LDA predicts that InSb2GaAlAs5 in Cm (remark: doubtful: the cell and its end members may not have kept one structure) has a formation energy referenced to the Cm phases of In3GaAlAs5 and Sb3GaAlAs5 of 105.8 meV per atom.